Calculated properties

- low-density amorphous InGaZnO4 (5.53 g/cm³), O atom (bonded to 3 Ga; 1.74 Å from the defect) at interstitial H (charge -1; as a hydroxyl; nearest metals Ga at 2.4 Å, In at 2.6 Å, In at 2.7 Å, Ga at 2.7 Å and Ga at 2.9 Å): DFT-r2SCAN (remark: not checked against measurements; a learned potential made the glass; metals trap two of the electrons, and in HSE06 such forms are almost never as stable as charge +1; without the cell's charged background, about 0.2 eV higher per unit of positive charge; with the core hole its sign may differ) O 1s binding energy shift in the initial-state approximation, relative to the O mean in the pristine film 0.23 eV, initial-state O 1s core-level shift (CLS) from the same atom's binding energy in the pristine structure -0.17 eV